Simulation summary

According to r²SCAN+SOC, Sb substituting for Te (site 2 of 4) in Hg8SeTe7 [P-42m] (1 in 14) (remark: doubtful: it includes the strain energy of another functional's geometry) has an energy of substitution of 0.75 eV.
At the DFT-r2SCAN level, N_{O} (site 6 of 6) in CaLaFeSnO₆ [Pc] (1 out of 24) (remark: not the ground state) shows an energy of substitution of 4.50 eV.
According to PET-OMAD-S (machine-learned potential), Ga_{Si} (next to 2 Ge and 8 W) in W₁₀GeSi₅ [C2] (1 out of 10) has an energy of substitution of 0.72 eV.
At the MACE-MPA-0+D3(BJ) (machine-learned potential) level, Br_{Te} in Mo₂Se₃Te [P6̄m2] (1 out of 6) shows an energy of substitution of -0.25 eV.
According to DFT (LDA), Al_{Mn} in CsMnAs [P4/nmm] (1 out of 8) (remark: doubtful: it includes the strain energy of another functional's geometry) has an energy of substitution of -0.51 eV.
According to vdW-DF3-opt2, Ta_{W} in WIr₃ [Pm3̄m] (1 out of 8) (remark: doubtful: it includes the strain energy of another functional's geometry) has an energy of substitution of -1.72 eV.
At the DFT-r2SCAN level, Zn_{In} (site 2 of 3) in In₅GaN₆ [P2] (1 out of 10) shows an energy of substitution of 1.46 eV.
At the SOGGA level, Sb_{Si} (next to 1 Ge and 3 Si) in Si₂GeSn [P2/m] (1 out of 16) (remark: doubtful) shows an energy of substitution of 0.41 eV.